Computed values

Q: What does r2SCAN on HSE06 geometries give for interstitial W in GaN (charge +3, spin 1/2, about Cs symmetry, nucleus: Ga with 3 N at 1.94 to 1.95 Å, 1 W at 2.40 Å and 5 Ga at 2.48 to 2.56 Å, part of the defect, 2.4 Å from the atom with the most spin)?
A: The quadrupole coupling eQVzz/h of ⁶⁹Ga is -39.2 MHz and the net spin on the atom (in its Voronoi cell) is -0.031 electrons.